DFT results

Q: What does RPBE//r2SCAN+rVV10 give for the reaction PH2C(CH3)3(g) → PHC(CH3)3* + H* (dissociative adsorption) at neighbouring atoms of two dimers in one row (bare Si and bare Si) on clean Si(001)-2x1 (cell cross-section 2.36 nm² parallel to the surface) (remark: not checked against measurements)?
A: The adsorption energy before reaction (negative if bound) is -0.85 eV.

Task: estimate the ωB97M-V//r2SCAN+rVV10 result for the reaction O-H* + RuCp2 → O-Ru(C5H5)* + CpH (first ligand exchange) on hydroxylated α-cristobalite SiO2(101) with 4.9 single silanols per nm² (cell cross-section 1.63 nm² parallel to the surface) (remark: not checked against measurements).
Answer: adsorption energy before reaction (negative if bound) -0.87 eV, reaction energy (from the separated reactants to the separated products) 2.25 eV, reaction energy (from the separated reactants to the separated products, at the best site found) 1.91 eV, reaction energy (from the separated reactants to the adsorbed products, before desorption) 0.61 eV and desorption energy of the gaseous product 1.64 eV

Task: estimate the rev-vdW-DF2//r2SCAN+rVV10 result for the reaction PH3(g) → PH2* + H* (dissociative adsorption) at the two atoms of one dimer (bare Ge and bare Ge) on clean Ge(001)-2×1 at an in-plane strain of +1.5% (cell cross-section 2.64 nm² parallel to the surface) (remark: not checked against measurements).
Answer: adsorption energy before reaction (negative if bound) -0.83 eV and reaction energy (from the separated reactants to the product) -1.21 eV

Q: What does r2SCAN+rVV10 give for the etch step F2(g) → F (on its neighbour Si and a further Si) + F (on its neighbour Si), with the surface's Si-Si parted (the first reaction of F2 near the Ge-Si dimer bond of (*Si)2(*SiF)GeF) on (100)-(2×1) Si0.5Ge0.5 with one F on each dimer atom (reactant-state bonds at one Ge centre: r(Ge–F) = 1.74 Å, r(Ge–Si) = 2.40/2.41/2.46 Å, cell area = 1.22 nm²) (remark: not checked against measurements; one random arrangement of the alloy)?
A: The adsorption energy before reaction (negative if bound) is -0.21 eV and the reaction energy (from the separated reactants to the product) is -6.38 eV.